Calculated properties

| compound | space group | system | theory | remark | result |
|---|---|---|---|---|---|
| FePt5 | Cmmm | - | DFT (r2SCAN) | - | D(E) averaged from about 0.2 eV below to about 0.2 eV above EF 0.733 states/eV per atom; spin polarisation near the Fermi level -14.45 %; largest local spin magnetic moment μ_spin 3.569 μ_B |
| ordered GaAs0.5Sb0.5 | P3m1 | ε_[11-20] = +1.2%, uniaxial | DFT (r2SCAN) | without LO-TO splitting | ω_max(Γ) 255 1/cm |
| AgZn2GaTe4 | I-42m | - | DFT (r2SCAN) | - | cell volume per atom 29.6 A^3/atom |
| Bi2ZrO5 | Cmc21 | - | DFT-PBEsol | without LO-TO splitting | ω_max(Γ) 780 1/cm |